{"formula": "tetragonal Ti3Au5", "sg": "P4/mmm", "case": "(110)-oriented surface, 4.8 Å film", "xc": "GGA-PBEsol", "magnetic moment [μB per atom]": 0.26}
{"formula": "Ni2HfGe2", "sg": "P4/nmm", "xc": "HSE06 hybrid DFT", "computed band gap [eV]": 0.00}